Task: estimate the HSE06 on r2SCAN geometries result for I-doped ZnTe (F-43m, 5.6×10²⁰ cm⁻³, 3.12% of Te sites substituted) (periodic dopant array, charge state q = 0, cell fixed to the undoped r2SCAN+rVV10 lattice, no SOC) (remark: not checked against measurements; the sampled k-points may miss some valleys).
Answer: Fermi level above the conduction band edge 0.622 eV